First-principles data

## A-La2O3, Sb_La, charge +1, spin 1/2, about C3v symmetry, nucleus: O with 1 Sb at 1.99 Å and 3 La at 2.53 to 2.66 Å, 1.99 Å from the atom with the most spin, mean of 3 alike
DD-PBE0 on HSE06 geometries results
remark: this charge is never the stable one
isotropic part of the ¹⁷O hyperfine tensor: -57.3 MHz
anisotropic part b of the ¹⁷O hyperfine interaction (A∥ = a_iso + 2b): -26.4 MHz
¹⁷O quadrupolar coupling constant C_Q: -5.75 MHz
Voronoi spin population of the atom: 0.161 electrons

## amorphous In-Ga-Zn-O (In:Ga:Zn = 1:1:4), Zn atom (bonded to 4 O at 1.95 to 1.99 Å), quenched, defect-free, sample ID 6
LAK on r²SCAN geometries results
remark: such values missed their lab check; a learned potential made the glass
nuclear quadrupole coupling constant C_Q of ⁶⁷Zn: 13.9 MHz

## gaseous HfF4(SMe2), name: (dimethyl sulfide)tetrafluorohafnium
binary-encounter-Bethe (BEB) theory on G0W0 levels//ωB97X-D3(BJ) results
remark: not checked against measurements
total electron impact ionisation cross-section at 100 eV: 17.5 Å²
total electron impact ionisation cross-section at 200 eV: 14.9 Å²
total electron impact ionisation cross-section at 500 eV: 9.32 Å²
total electron impact ionisation cross-section at 1000 eV: 5.80 Å²

## clean, distorted cubic TaN(100) surface, Br atom (bonded to Ta of the surface; one of 2 alike) of reacted Br2 (split into 2 × Br (on Ta)), areal coverage of 0.65 per square nanometer
RPBE ΔSCF on r²SCAN+rVV10 geometries results
remark: not checked against measurements; the thin slab distorts; the surface is metastable, as it has a lower form; the slab is probably too thin, so it may be 0.4 eV off; other products may be lower
Br 3d5/2 XPS BE shift (ref. Br bonded to Br in Br2 gas, adsorbate-free surface WF added): -5.44 eV

## pristine (110) facet of Ta, ordered monolayer of the thiol C11H24OS (R-SH → RS* + ½ H2, R = 11-hydroxyundecyl), surface density 5.21 molecules per nm², 2 in each cell
rev-vdW-DF2 results
remark: this kind of calculation missed its lab check
monolayer height, measured from the uncoated surface's highest atom to the molecules' highest atom with H omitted: 15.1 Å

## La_Al at the 180° (10-10) domain wall in wurtzite AlN, zigzag inversion domain boundary (IDB*), charge state q = 0, one defect per 185 Å² of wall
HSE06 on r²SCAN+rVV10 geometries results
remark: not checked against measurements; a deeper place may be missing
defect binding energy at the domain wall, where positive values favor binding: 0.064 eV

## amorphous In-Ga-O with In:Ga = 2:1, O atom (bonded to 1 In and 2 Ga; 2.67 Å from the defect) at interstitial H (charge -1; as H on metal; nearest metals Ga at 1.7 Å, In at 2.2 Å, In at 2.8 Å, Ga at 2.9 Å and Ga at 3.1 Å)
LAK on r²SCAN geometries results
remark: such values missed their lab check; a learned potential made the glass; the structure isn't a minimum in HSE06; usually not the lowest form at this charge
oxygen-17 quadrupolar coupling C_Q: 3.97 MHz

## wurtzite GaN, Mo_i, charge +2, spin 1, about Cs symmetry, nucleus: Ga with 4 N at 1.91 to 1.99 Å, 3.87 Å from the atom with the most spin, mean of 2 alike
DD-PBE0 on HSE06 geometries results
⁶⁹Ga nuclear quadrupole coupling eQV_zz/h: 19.6 MHz
Voronoi spin population of the atom: 0.001 electrons

## pristine Si0.5Ge0.5(100) with buckled dimers in a p(2×2) arrangement, Si atom (bonded to 3 Cl and Si, and to Ge of the surface) of intact adsorbed Si2Cl6, areal coverage of 0.82 per square nanometer
r²SCAN ΔSCF on r²SCAN+rVV10 geometries results
remark: its lab check passed, but had no case like this; one random arrangement of the alloy; at best metastable, as a reacted form is lower
E_B(Si 2p3/2) (adsorbate-free surface E_vac = 0, calibrated to one experimental line): 106.71 eV
Si 2p3/2 core-level shift with respect to the substrate line: 2.50 eV
Si 2p3/2 initial-state shift vs. the substrate line: 1.91 eV
core-hole screening contribution to the Si 2p3/2 BE shift relative to the substrate signal: 0.59 eV

## anatase TiO2 (space group #141), Sc_Ti, M_tot = 1 μ_B at q = 0, M_tot = 0 μ_B at q = -1
HSE results
remark: the same atoms are lower as another defect; such barriers missed their lab check, and real ones can be far lower
classical electron-capture energy barrier from the crossing of the configuration-coordinate curves, initial charge 0: 0.37 eV

## 3C-SiC (space group #216), I_C, defects of charge +1 at 1 × 10²⁰ cm⁻³, no scattering by free electrons or holes
r²SCAN + T-matrix and Boltzmann transport results
remark: this method missed its lab check on dopants that give free carriers; the defect's scattering is probably a little low; may not be converged in the phonon mesh
lattice contribution to the thermal conductivity at 200 K: 222 W/(m K)
lattice contribution to the thermal conductivity at 400 K: 151 W/(m K)
lattice contribution to the thermal conductivity at 600 K: 115 W/(m K)

## cyclo[C(CHO)CHCHCHCH]* + * → cyclo[C(CO)CHCHCHCH]* + H* over Ir(100)
r²SCAN+rVV10//rev-vdW-DF2 results
remark: not checked against measurements
reaction energy with each species adsorbed separately: -0.20 eV